Compound	Symmetry	System	Method	Result	lab value
Hg₇S₃Te₄	No. 44	-	DFT (r2SCAN)	volumetric mass density 7.676 g/cm3; mean nearest-neighbor separation 2.673 Å; a-axis lattice constant 4.448 Å; b lattice parameter 31.24 Å; c lattice constant 6.260 Å; average distance from the Hg site to its 4 nearest neighbors 2.732 Å	-
CsKNa2Se2	P4mm	-	hybrid DFT (HSE06)	volumetric mass density 3.269 g/cm3; mean nearest-neighbor separation 3.152 Å; a-axis lattice constant 4.890 Å; c lattice constant 7.984 Å; average distance from the Se site to its 4 nearest neighbors 2.944 Å	-
YPt₆Sb	No. 123	-	DFT (r2SCAN)	volumetric mass density 16.99 g/cm3; mean nearest-neighbor separation 2.863 Å; a-axis lattice constant 5.734 Å; c lattice constant 4.107 Å; average distance from the Pt site to its 12 nearest neighbors 2.879 Å	-
MgPb2SnS4	P2/m	-	DFT (r2SCAN)	volumetric mass density 5.961 g/cm3; mean nearest-neighbor separation 2.804 Å; a-axis lattice constant 7.038 Å; b lattice parameter 4.045 Å; c lattice constant 7.095 Å; β (conventional cell) 109.0 °	-
alpha-nitrogen	No. 205	under 1 GPa pressure	HSE06+D3	volumetric mass density 1.260 g/cm3; mean nearest-neighbor separation 1.101 Å	N2 (cubic, Pa-3) at ambient pressure: density 1.03 g/cm³
Ni₄Se₃O	No. 121	-	DFT (r2SCAN)	volumetric mass density 6.432 g/cm3; mean nearest-neighbor separation 2.100 Å; a-axis lattice constant 4.608 Å; c lattice constant 11.86 Å; average distance between O and its 4 nearest neighbours 1.991 Å; average distance between Se and its 4 nearest neighbours 2.285 Å	-
Ti₂NbWN₂	No. 99	-	DFT (r2SCAN)	volumetric mass density 8.998 g/cm3; mean nearest-neighbor separation 2.154 Å; a-axis lattice constant 3.068 Å; c lattice constant 7.853 Å; average distance from the Nb site to its 5 nearest neighbors 2.199 Å	-
Li₃AlGa₂O₆	No. 162	-	DFT-PBEsol	volumetric mass density 4.458 g/cm3; mean nearest-neighbor separation 2.001 Å; a-axis lattice constant 4.938 Å; c lattice constant 4.995 Å; average distance from the Li site to its 2 nearest neighbors 2.167 Å	-
In₂AuAlSb₂P₂	No. 1	-	DFT (r2SCAN)	volumetric mass density 5.987 g/cm3; mean nearest-neighbor separation 2.499 Å; a-axis lattice constant 5.716 Å; b lattice parameter 6.612 Å; c lattice constant 6.705 Å; average distance from the Au site to its 4 nearest neighbors 2.724 Å	-
Ni₆GeAs	No. 123	-	DFT (r2SCAN)	volumetric mass density 9.348 g/cm3; mean nearest-neighbor separation 2.502 Å; a-axis lattice constant 3.539 Å; c lattice constant 7.089 Å; average distance from the Ge site to its 12 nearest neighbors 2.502 Å	-
Hf₄C₃N	No. 221	-	DFT (r2SCAN)	volumetric mass density 12.93 g/cm3; mean nearest-neighbor separation 2.306 Å; a-axis lattice constant 4.612 Å; average distance from the Hf site to its 6 nearest neighbors 2.306 Å	-
CdSn4S5	I4	-	DFT-PBEsol	volumetric mass density 5.388 g/cm3; mean nearest-neighbor separation 2.742 Å; a-axis lattice constant 8.979 Å; c lattice constant 5.715 Å; average distance from the S site to its 6 nearest neighbors 2.847 Å	-